- HgZn2Te3 (space group C2): TASK mean electron effective mass 0.21 electron masses